{"formula": "(010) MgYRh surface", "sg": "Pnma", "case": "8.1 Å film", "xc": "LDA", "remark": "doubtful: it includes the strain energy of another functional's geometry", "surface energy γ [J/m²]": 1.4}
{"formula": "(001) ZrCoSi surface", "sg": "Pnma", "case": "14.1 Å film", "xc": "PBEsol", "surface energy γ [J/m²]": 2.8}
{"formula": "NpPd2Ge2", "sg": "I4/mmm", "case": "(100) surface, 6.2 Å film", "xc": "mBEEF", "remark": "doubtful: it includes the strain energy of another functional's geometry", "surface energy γ [J/m²]": 1.3}
{"formula": "(100) YCuSb2 surface", "sg": "P4/nmm", "case": "10.6 Å film", "xc": "HSE06", "remark": "doubtful: it includes the strain energy of another functional's geometry", "surface energy γ [J/m²]": 0.9}
{"formula": "(001) La3Co surface", "sg": "Pnma", "case": "6.5 Å film", "xc": "SevenNet-0 (machine-learned potential)", "surface energy γ [J/m²]": 0.5}
{"formula": "Pt3Au", "sg": "P4/mmm", "case": "(110) surface, 5.9 Å film", "xc": "PBEsol", "surface energy γ [J/m²]": 2.0}
{"formula": "(100) ordered CsCl0.75Br0.25 surface", "sg": "I4/mmm", "case": "7.0 Å film", "xc": "HSE06", "surface energy γ [J/m²]": 0.1}
{"formula": "(101) Y3Pt2Ni surface", "sg": "P4/mmm", "case": "13.0 Å film", "xc": "optB86b-vdW", "remark": "doubtful: it includes the strain energy of another functional's geometry", "surface energy γ [J/m²]": 1.6}
{"formula": "SrSn2Ge2", "sg": "P-3m1", "case": "(10-11) surface, 10.6 Å film", "xc": "PET-MAD-S 1.6 (machine-learned potential)", "surface energy γ [J/m²]": 0.4}
{"formula": "(100) TiTa surface", "sg": "Cmmm", "case": "9.3 Å film", "xc": "r2SCAN+SOC", "remark": "doubtful: it includes the strain energy of another functional's geometry", "surface energy γ [J/m²]": 2.2}
{"formula": "TiRhCoZn", "sg": "F-43m", "case": "(110) surface, 8.3 Å film", "xc": "PET-OMat-S (machine-learned potential)", "surface energy γ [J/m²]": 2.0}
{"formula": "MnCoGa", "sg": "I4mm", "case": "(110) surface, 10.4 Å film", "xc": "HSE06", "remark": "doubtful: it includes the strain energy of another functional's geometry", "surface energy γ [J/m²]": 1.4}
{"formula": "NbMo", "sg": "P4/nmm", "case": "(100) surface, 6.8 Å film", "xc": "HSEsol", "remark": "doubtful: it includes the strain energy of another functional's geometry", "surface energy γ [J/m²]": 3.1}
{"formula": "(110) HfPdNi surface", "sg": "I4mm", "case": "9.3 Å film", "xc": "r²SCAN", "surface energy γ [J/m²]": 1.7}
{"formula": "(001) Au5Ag6Sn surface", "sg": "Immm", "case": "6.1 Å film", "xc": "HSE06", "remark": "doubtful: it includes the strain energy of another functional's geometry", "surface energy γ [J/m²]": 1.0}
{"formula": "Ba2InO4", "sg": "I4/mmm", "case": "(100) surface, 10.5 Å film", "xc": "SevenNet-l3i5 (machine-learned potential)", "surface energy γ [J/m²]": 0.6}
{"formula": "Ca2PF", "sg": "Pmmn", "case": "(100) surface, 9.6 Å film", "xc": "optB88-vdW", "surface energy γ [J/m²]": 1.4}
{"formula": "(11-20) LaNiGe surface", "sg": "P63/mmc", "case": "6.2 Å film", "xc": "HISS", "remark": "doubtful: it includes the strain energy of another functional's geometry", "surface energy γ [J/m²]": 1.4}
{"formula": "MgZnSe2", "sg": "I-42d", "case": "(110) surface, 8.2 Å film", "xc": "PET-OMat-S (machine-learned potential)", "surface energy γ [J/m²]": 0.4}
{"formula": "(110) MnAu2Zn surface", "sg": "Fm-3m", "case": "6.6 Å film", "xc": "PBEsol", "surface energy γ [J/m²]": 1.2}
{"formula": "Li2CaGe", "sg": "Fm-3m", "case": "(110) surface, 9.3 Å film", "xc": "HSE12s+SOC", "remark": "doubtful: it includes the strain energy of another functional's geometry", "surface energy γ [J/m²]": 0.7}
{"formula": "(100) Ag2SnSTe2 surface", "sg": "Cmc21", "case": "19.9 Å film", "xc": "r2SCAN+D3(BJ)", "surface energy γ [J/m²]": 0.2}
{"formula": "Y5Sc4Rh4", "sg": "I4/m", "case": "(110) surface, 8.3 Å film", "xc": "r²SCAN", "surface energy γ [J/m²]": 1.2}
{"formula": "Ag2GeSSe2", "sg": "Cmc21", "case": "(010) surface, 7.1 Å film", "xc": "r2SCAN+rVV10", "surface energy γ [J/m²]": 0.3}